When orthorhombic Rb₃Ba₄AgHf₂Zr₂Nb₄O₂₄ (space group Cmm2) is calculated with r²SCAN, the shear modulus G is 100 GPa.

When rhombohedral PbGeTe₂ (space group R3m) is calculated with r²SCAN, the electronic part of the relative permittivity (ε_el) is 31.27.

When rhombohedral vanadium manganese iron silicide (V₃Mn₁₅Fe₃Si₇) (space group R3) is calculated with r²SCAN, the bulk modulus K is 198 GPa.

When orthorhombic NaNbSiO₅ (space group Pnma) is calculated with r²SCAN, the atomic volume is 12.5 Å³ per atom.

When Zn2SnSiSb4 (space group I-4) is calculated with HSE, the theoretical minimum direct energy gap is 0.92 eV, the theoretical band gap including spin-orbit coupling is 0.69 eV, the calculated density is 5.37 g/cm³ and the energy above the lowest-energy combination of other phases is 31 meV per atom.

We ran r2SCAN+rVV10 on monoclinic SiAs₅ (space group P2/m) and found that its enthalpy of formation is -0.01 eV/atom.

When triclinic ordered CuIn₀.₅Al₀.₅Se₀.₅S₁.₅ (space group P1) is calculated with r2SCAN+rVV10, the calculated density is 4.55 g/cm³, the energy above the lowest-energy combination of other phases is 25 meV per atom and the cohesive energy (E_coh) is 4.07 eV/atom.

We ran r2SCAN+rVV10, from the Fermi surface on tetragonal Li₅Te₄I (space group I4/mmm) and found that its ⟨ω_p⟩ is 3.54 eV.

We ran r2SCAN+rVV10 on monoclinic thorium zirconium selenide (ThZrSe₆) (space group Pm) and found that its enthalpy of formation is -1.36 eV/atom.

We ran the Bethe-Salpeter equation (on r2SCAN's bands) on BaCaV2O7 (space group Pnma) and found that its BSE binding energy of the lowest singlet exciton is 1.948 eV, its singlet–triplet energy gap ΔE_ST is 327.7 meV and its energy of the first non-dark singlet exciton relative to the lowest singlet is 0.000 meV.

When rhombohedral AlSi₈As (space group R3m) is calculated with r²SCAN, the shear modulus G is 62 GPa and the elastic modulus (E) is 152 GPa.

As measured, CuAlO2 (R-3m) has a thermal conductivity of 3.5 W/(m K) (delafossite, 298 K, bulk material). We ran Boltzmann equation in r2SCAN on delafossite copper aluminum oxide (space group R3̄m) (temperature: 300) and found that its orientationally averaged κ_lat at 300 K from r2SCAN is 61.3 W/m·K, its r2SCAN BTE phonon thermal conductivity κ_ph in the direction of poorest heat conduction at 300 K is 55.96 W/m·K, its r2SCAN BTE mode-averaged phonon linewidth normalized by frequency at 300 K is 1.72 % and its coherence fraction κ_C/(κ_P + κ_C) at 300 K from r2SCAN BTE calculations is 0.25 %.